formula; symmetry; theory; result
C13H13ClN2O; P-1; r²SCAN+rVV10; "mh* (19° from c*) 3.4 m_e; hole effective mass at 18° from the a axis 5.7 m_e; hole mass 17° off the (010) normal 13 m_e"
CaBePF; P4/nmm; DFT-r2SCAN; "mh* (ab plane) 0.34 m_e; mh* along c 44 m_e"
LiGeTaO5; C2/c, No. 15; DFT-r2SCAN; "mh at 3° to the (100) plane normal 1.8 m_e; hole mass 3° off the c-axis 4.7 m_e; b-axis hole effective mass 14 m_e"
C18H14N2O2S2; P21/c; r²SCAN+rVV10; "hole effective mass at 9° from the a axis 3.9 m_e; mh* (9° from c*) 12 m_e"
Sr2NbVO6; I4/m, No. 87; r²SCAN+U; "mh* (ab plane) 5.7 m_e; mh* along c 6.8 m_e"
BaLa2In2O7; P42/mnm; DFT-r2SCAN; mh* (ab plane) 0.65 m_e
BNH2Br2; Cmc2_1, No. 36; r²SCAN+rVV10; "mh* along a 1.1 m_e; b-axis hole effective mass 1.6 m_e; mh* along c 2.6 m_e"
Fr2CuMnS4; Fddd, No. 70; r²SCAN+rVV10; "mh* along a 0.34 m_e; mh* along c 7.1 m_e; b-axis hole effective mass 31 m_e"
CoHPO4·H2O; R-3, No. 148; r²SCAN+U; "mh* (ab plane) 21 m_e; mh* along c 7.3 m_e"
KNaTaCl6; P-31c, No. 163; r²SCAN+rVV10; "mh* (ab plane) 5.4 m_e; mh* along c 7.1 m_e"
Cs2CaHg2Se4; C2/m, No. 12; r²SCAN+rVV10; "b-axis hole effective mass 0.72 m_e; hole effective mass at 15° from the a axis 1.3 m_e; mh* (15° from c*) 1.9 m_e"
Sr3Ga10GeO20; C2/m, No. 12; DFT-r2SCAN; "b-axis hole effective mass 1.6 m_e; hole effective mass at 35° from [101] 22 m_e; hole effective mass at 21° from [10−1] 39 m_e"